Calculated properties

We ran r2SCAN with semicore states on an O atom (bonded to 2 In and 1 Ga at 1.86 to 2.15 Å) in amorphous In-Ga-O with In:Ga = 3:1 (melt-quench model no. 4, without defects) (remark: such values missed their lab check; a learned potential made the glass) and found that its ¹⁷O quadrupolar coupling constant C_Q is 5.17 MHz.
We ran HSE06 on r2SCAN geometries on an O atom (bonded to 2 In and 2 Zn; 2.60 Å from the defect) at an O vacancy holding one H (charge -1; as H on metal; the missing O was bonded to 3 In and 1 Zn; nearest metals Zn at 1.6 Å, In at 2.0 Å, In at 2.3 Å, In at 2.5 Å and Ga at 3.6 Å) in a-InGaZnO4 (remark: such values missed their lab check; a learned potential made the glass; metals trap two of the electrons, and in HSE06 such forms are almost never as stable as charge +1) and found that its ¹⁷O quadrupolar coupling constant C_Q is -2.33 MHz.
We ran r2SCAN with semicore states on an O atom (bonded to 3 In and 1 Zn at 2.10 to 2.21 Å) in amorphous In-Zn-O with In:Zn = 2:1 (melt-quench model no. 2, without defects) (remark: such values missed their lab check; a learned potential made the glass) and found that its ¹⁷O quadrupolar coupling constant C_Q is -2.61 MHz.
When an O atom (bonded to 3 In and 1 Ga; 3.12 Å from the defect) at an O vacancy (charge 0; the missing O was bonded to 2 In and 1 Ga; nearest metals In at 1.7 Å, In at 1.7 Å, Ga at 2.6 Å, Ga at 3.1 Å and Ga at 3.3 Å) in amorphous In-Ga-O with In:Ga = 2:1 is calculated with HSE06 on r2SCAN geometries (remark: such values missed their lab check; a learned potential made the glass; it may ionize in a larger cell), the ¹⁷O quadrupolar coupling constant C_Q is -2.82 MHz.